Computed values

formula; space group; system; functional; remark; NQCC of ¹¹⁵In [MHz]; spin density integrated over the atom's Voronoi cell [electrons]
bixbyite In2O3; Ia-3; C on O's site next to interstitial H, charge 0, spin 1/2, about C1 symmetry, nucleus: In with 5 O at 2.14 to 2.22 Å and 1 C at 2.40 Å, 2.4 Å from the atom with the most spin; DD-PBE0 on HSE06 geometries; this charge is never the stable one; -98.1; 0.009
Ga1 In1 O4 Zn1; #10; W replacing In, Ga and Zn ordered in rows, charge +2, spin 1/2, on the In site with 6 O at a mean 2.19 Å, about Ci symmetry, nucleus: In with 6 O at 2.13 to 2.29 Å, 3.35 Å from the atom with the most spin, mean of 2 alike; r²SCAN on HSE06 geometries; sensitive to the k-mesh; 156; 0.018